We ran DFT-r2SCAN on an O vacancy near the interface of SiO2 on Si(001) under 1.5% biaxial tension (0.3 Å into the Si from interface 1, at a site bonded to 2 Si) (remark: one site in one model; shallow levels aren't counted) and found that its stable defect charge state q from VBM to CBM of Si is 0.00 e.
We ran LAK on r2SCAN geometries on an O atom (bonded to 1 In, 1 Ga and 1 Zn; 3.49 Å from the defect) at an O vacancy (charge +2; the missing O was bonded to 1 In, 1 Ga and 1 Zn; nearest metals Zn at 1.9 Å, In at 2.2 Å, Ga at 2.5 Å, Ga at 3.2 Å and Ga at 3.3 Å) in amorphous InGaZnO4 with a low mass density of 4.75 g cm⁻³ (remark: such values missed their lab check; a learned potential made the glass) and found that its ¹⁷O quadrupole coupling constant (C_Q) is 4.16 MHz.
When tBuCOOH adsorbed on amorphous SiO2 with 4.1 F per nm² (adsorbed without dissociation, 0.69/nm²) is calculated with r2SCAN+rVV10 (remark: one small patch, and a learned potential made the glass; the surface is metastable, as it has a lower form), the deformation energy of the substrate is 0.06 eV, the adsorbate deformation energy is 0.02 eV, the interaction energy of adsorbate and substrate frozen in their adsorbed geometries is -0.76 eV and the change in nonlocal dispersion energy on adsorption is -0.41 eV.
We ran DFT-r2SCAN on an H atom (neighbours In at 1.89 Å (which has 5 O), In at 2.04 Å (5 O); nearest O at 2.52 and 2.67 Å) at interstitial H (charge -1; as H on metal; nearest metals In at 1.9 Å, In at 2.0 Å, Ga at 2.8 Å, Ga at 3.2 Å and In at 3.4 Å) in amorphous indium-gallium oxide (3:1 In:Ga) (remark: such values missed their lab check, which had only other elements; a learned potential made the glass; usually not the lowest form at this charge) and found that its electric quadrupole coupling constant C_Q of the ²H nucleus is 0.061 MHz and its asymmetry parameter η of the electric field gradient tensor is 0.06.
We ran HSE06 (relaxed in HSE06) on an interstitial N2 molecule in amorphous In-Ga-Zn oxide (In:Ga:Zn = 2:1:3) (average over void-adjacent sites, E_F = E_C, referenced to gas-phase N2) (remark: a learned potential made the glass; not checked against measurements; without dispersion) and found that its formation energy in charge state 0 is 1.81 eV.
When the reaction RhH(PF3)4(g) + 23/2 CH3CH(CH3)OH(g) → Rh(s) + 23/2 CH3C(CH3)O(g) + 4 PH3(g) + 12 HF(g) is calculated with ωB97M(2) with measured sublimation enthalpies (remark: the same calculation in ωB97M-V missed its lab check), the reaction enthalpy at 298 K is 14.78 eV.
We ran r2SCAN+rVV10 on BiMe3 adsorbed on hydroxylated α-Al2O3(0001), with 15.3 bridging OH per nm² (coverage 0.73 per nm², intact) and found that its total Bader charge summed over the adsorbate atoms, net of nuclear charge is 0.02 e and its adsorption-induced vacuum level shift is 0.16 eV.
When the reaction cyclo[C(CH2CH3)CH2CHCHCHCH]* → PhEt* + H* on Ru(0001) (PhEt: ethylbenzene) is calculated with harmonic transition-state theory on RPBE//rev-vdW-DF2, the log10 k_fwd (s⁻¹) at 200 °C is 10.5, the log10 k_fwd (s⁻¹) at 300 °C is 11.1, the log10 k_fwd (s⁻¹) at 400 °C is 11.5 and the log10 of the reverse rate coefficient in s⁻¹ per surface site at 300 °C, for unit coverages of the reacting species is 3.1.
We ran r2SCAN+rVV10//rev-vdW-DF2 on CH3O adsorbed on Mo(110) precovered with 6.2 Br per nm² (1.12 nm² cell) (remark: the same calculation in rev-vdW-DF2 missed its lab check on clean surfaces) and found that its ΔE_f (vs. CH4(g), H2O(g), H2(g)) is -0.36 eV and its change in adsorption energy relative to the clean surface (positive = weaker binding) is 0.21 eV.
When the aqueous conversion of [Ni(C2H4NO2)(OH)(H2O)3] (octahedral, triplet, ligand bound by 1 amine N and 1 carboxyl O) to [Ni(C2H4NO2)(OH)(H2O)4] (octahedral, triplet, ligand bound by 1 amine N) (balanced by liquid water; ligand, in any protonation state: glycinate) is calculated with LC-ωPBE-D3(BJ)/SMD//B3LYP-D4 with no outer waters (remark: not checked against measurements), the standard ΔG at 25 °C is 35.6 kJ mol⁻¹.
We ran harmonic transition-state theory on r2SCAN+rVV10//rev-vdW-DF2 on the bond scission of adsorbed AlH2F that gives AlHF* and H* on tungsten (110) (remark: the same calculation in rev-vdW-DF2 missed its lab check on barriers; no saddle, as the path falls straight to the products) and found that its log10 k_fwd (s⁻¹) at 200 °C is 13.0, its log10 k_fwd (s⁻¹) at 300 °C is 13.1, its log10 k_fwd (s⁻¹) at 400 °C is 13.1, its log10 of the reverse rate coefficient in s⁻¹ per surface site at 300 °C, for unit coverages of the reacting species is 11.2 and its base-10 logarithm of the reactive sticking coefficient at 300 °C is 0.0.
We ran DFT-r2SCAN on the 18 In atoms in amorphous In-Ga-Zn oxide (In:Ga:Zn = 1:1:2) (defect-free, quenched sample 5) (remark: not checked against measurements; a learned potential made the glass) and found that its rms deviation of per-atom initial-state In 1s shifts from their mean is 0.17 eV, its minimum initial-state ΔBE(In 1s) referenced to the average BE is -0.29 eV and its maximum ΔE_B(In 1s) (initial-state, relative to the atoms' mean) is 0.30 eV.
When the reaction SiMe(NMe2)3 → C7H20N3Si* + H* (by C-H scission, with the H going to the surface's N; SiMe(NMe2)3 = tris(dimethylamino)(methyl)silane) on clean TiN (100) facet (10 Pa gas pressure, 1.16 nm² cell) is calculated with transition-state theory on optB88-vdW//r2SCAN+rVV10 (remark: r2SCAN+rVV10 missed its lab check on sticking probabilities; with estimated vibrations), the log10 k_fwd (k_fwd in s⁻¹, adsorbed reactant) at 250 °C is 1.3.
We ran DFT-r2SCAN on an O atom (bonded to 2 In, 1 Ga and 1 Zn; 3.76 Å from the defect) at an O vacancy holding one H (charge +1; as H on metal; the missing O was bonded to 3 In and 1 Ga; nearest metals In at 1.9 Å, In at 2.2 Å, In at 2.6 Å, Ga at 2.7 Å and In at 3.8 Å) in In-Ga-Zn oxide (amorphous, 3:2:1 metal atomic ratio) (remark: such values missed their lab check; a learned potential made the glass) and found that its ¹⁷O quadrupole coupling constant (C_Q) is -2.49 MHz and its asymmetry parameter η of the electric field gradient tensor is 0.57.
We ran r2SCAN+rVV10 on an unsupported 4-cation-layer (011) slab cleaved from ferroelectric o-HfO2 (Pca21) (polarized along c, with F⁻ adsorbates on the positive surface and fluorine substituted for oxygen on the negative, each at a coverage of 1 per 37 Å²) (remark: not checked against measurements) and found that its average metal–fluorine bond distance for F bonded to 2 cations at the negatively poled surface is 2.19 Å, its average Bader charge of 2-fold cation-coordinated fluorine at the negatively polarized surface is -0.78 e, its average metal–oxygen bond distance for O bonded to 2 cations at the negatively poled surface is 2.00 Å, its average Bader charge of 2-fold cation-coordinated oxygen at the negatively polarized surface is -1.26 e, its average metal–oxygen bond distance for O bonded to 3 cations at the negatively poled surface is 2.11 Å and its average Bader charge of 3-fold cation-coordinated oxygen at the negatively polarized surface is -1.30 e.
We ran r2SCAN on HSE06 geometries on substitutional N on the O site paired with substitutional N on the O site (NO–NO) in bixbyite indium oxide (charge +1, spin 1/2, about C2 symmetry, nucleus: In with 4 O at 2.12 to 2.16 Å and 2 N at 2.22 Å, 2.22 Å from the atom with the most spin) and found that its quadrupolar coupling constant C_Q of ¹¹⁵In is -90.3 MHz and its integrated spin magnetization in the atom's Voronoi volume is 0.017 electrons.